InGaZnO4 (P2/m), Va_{O}–Va_{Zn} pair, Ga and Zn arranged in rows, defect charge +1, total spin 1/2, O position surrounded by 2 Ga and 2 Zn at an average distance of 1.99 Å, approximate point group C1 / DD-PBE0 on HSE06 geometries / combined contribution of all gallium atoms to the net spin magnetisation: 0.00 electrons / combined contribution of all indium atoms to the net spin magnetisation: -0.02 electrons / combined contribution of all oxygen atoms to the net spin magnetisation: 1.02 electrons / combined contribution of all zinc atoms to the net spin magnetisation: 0.00 electrons
CHCHCHCHCHCH* dissociation into CHCHCHCH* and C2H2* on Mo(110) / rev-vdW-DF2 / C···C distance in the TS, breaking bond: 1.87 Å / absolute value of the transition-state imaginary frequency, frozen slab: 347 1/cm / q_ads(TS), net Bader charge: -2.29 e / ΔE_ZPE‡ for the forward reaction: -0.04 eV
amorphous SiO2 with 4.1 OH/nm², bis(cyclopentadienyl)ruthenium adsorbed on a full inhibitor layer of bis(dimethylamino)dimethylsilane (bound by SiMe2(NMe2)2 + H* → SiC4H12N* + C2H7N; 2.1 per nm²), 1.45 nm² periodic slab model / r2SCAN+rVV10 (remark: one patch of a glass that a learned potential made; the slab has a lower form) / shortest adsorbate–surface H–O distance (H of the adsorbate, O of the surface): 2.49 Å / vertical distance of the precursor's Ru above the undisturbed layer's highest heavy atom: 1.1 Å / net Bader charge of the adsorbed molecule: 0.00 e
bare monoclinic HfO2(-111), Si atom (in SiH3; bonded to 3 H, and to O of the surface) of reacted SiH4 (split into SiH3 (on O) and H (on Hf)), coverage 0.76 per nm² / r2SCAN ΔSCF on r2SCAN+rVV10 geometries (remark: its lab check passed, but had no case like this; other products may be lower) / silicon 2p3/2 ionisation energy referred to the adsorbate-free surface's vacuum level after calibration against a single measured line: 105.84 eV
aqueous cleavage of the Si-Br bond of Si(SiH3)3-Br (a cluster model of silicon after a halogen's etch) by HO2⁻ (keeping its O-O bond), explicit solvation by 3 further H2O, 1 mol dm⁻³ etchant, associative mechanism as an alternative to the lowest route found / r2SCAN-D4/SMD//B3LYP-D4 (remark: this method missed its lab check; rough, as a constrained structure stands in for a saddle) / overall free-energy barrier ΔG‡ (25 °C, largest climb from the reactants or any earlier minimum): 32.9 kJ mol⁻¹
C–N bond cleavage in chemisorbed CN, leaving C and N adatoms on Co(0001) / r2SCAN+rVV10//rev-vdW-DF2 (remark: not checked against measurements) / surface reaction energy ΔE, each adsorbate in its own cell: 1.23 eV
gaseous NbCl2, name: niobium dichloride / B2GP-PLYP-D3(BJ)//ωB97X-D3(BJ) (remark: not checked against measurements; a ground state's spin is unsure) / EA_ad: 1.31 eV / vertical detachment energy of the anion: 1.34 eV
the reaction SiBrCH3* → SiCH3* + Br* on Si-terminated C54-TiSi2(111) / rev-vdW-DF2 (remark: not checked against measurements) / surface reaction energy ΔE, each adsorbate in its own cell: 0.00 eV